Computed values

DFT (r2SCAN) predicts that a single oxygen vacancy with 2 extra H near the amorphous SiO2/amorphous InGaZnO4 heterointerface (model 2) (at a depth of 2.3 Å in amorphous InGaZnO4 from interface 1) (remark: one site in one model; the defect moves or rebonds away from this site; an unsure charge correction; a lower structure may be missing; the passivant doesn't stay bonded at the defect; its depth differs with its charge; not checked against measurements) has a reaction energy for defect passivation using H2 molecules as source or sink of atoms, Fermi level at the middle of the amorphous InGaZnO4 band gap (exothermic negative) of -3.04 eV.

DFT (r2SCAN) gives an O vacancy with added 2 H near the interface of amorphous HfO2 on amorphous InGa3Zn2O8 (5.8 Å into the amorphous HfO2 from interface 1) (remark: one site in one model; a lower structure may be missing; the passivant doesn't stay bonded at the defect; not checked against measurements) a reaction energy for defect passivation using H2 molecules as source or sink of atoms, Fermi level at the middle of the amorphous InGa3Zn2O8 band gap (exothermic negative) of -2.97 eV.

hybrid DFT (HSE06) gives Ge_In with added H near the a-Al2O3/a-In3GaZn2O8 interface (at a depth of 2.3 Å in amorphous In3GaZn2O8 from interface 1) (remark: one site in one model; not checked against measurements) a reaction energy for defect passivation using H2 molecules as source or sink of atoms, Fermi level at the middle of the amorphous In3GaZn2O8 band gap (exothermic negative) of -2.35 eV.